iridium diboride (Pmmn) was studied in MS-B86bl, where its volume equals 9.5 Å³/atom.
Within r²SCAN, KHCl2 (C2/c) (remark: without LO-TO splitting) is found to have a highest-frequency Γ mode without LO–TO splitting of 955 cm⁻¹.
NaAgC$_{2}$ (P4/mmm) was studied in GGA-PBEsol, where its volume equals 18.2 Å³/atom.
Li$_{2}$Ba$_{2}$ZrS$_{5}$ (C2/m) (+0.5% biaxial strain in the (001) plane) was studied in HSE, where its theoretical minimum vertical band gap equals 2.217 eV.